First-principles data

monoclinic Ag5Se6Sn (C2/m, monoclinic) by r2SCAN -> average Bader volume of Ag 18.8 Å³, average Bader volume of Sn 17.0 Å³, average Bader volume of Se 25.0 Å³
monoclinic C12H12N2O4S2 (C2/c, monoclinic) by r2SCAN+rVV10 -> average Bader volume of C 9.0 Å³, average Bader volume of H 5.6 Å³, average Bader volume of O 15.2 Å³, average Bader volume of N 13.0 Å³, average Bader volume of S 32.3 Å³